Within QSGW with the vertex, CaSnTeO₆ (P312) is found to have a bandgap E_g (QSGW + vertex) of 6.16 eV and a smallest direct gap in vertex-corrected quasiparticle self-consistent GW of 6.42 eV. Sc2SeS2 (Immm) was studied in QSGW with the vertex, where its bandgap E_g (QSGW + vertex) equals 2.55 eV and its smallest direct gap in vertex-corrected quasiparticle self-consistent GW equals 2.97 eV.